DFT results

[r²SCAN+rVV10] hydroxylated rutile SnO2(110) slab (OH_t = 4.7 nm⁻², OH_b = 4.7 nm⁻²) after OH→Br exchange of 7.0 nm⁻², A = 1.29 nm² per surface cell (remark: from a provisional projection; sensitive to the slab's thickness): ⟨ICOHP⟩ of Br–Sn bonds, added Br bound to 1 Sn = -4.83 eV, mean ICOBI per Br–Sn bond, added Br with 1 Sn neighbors = 0.73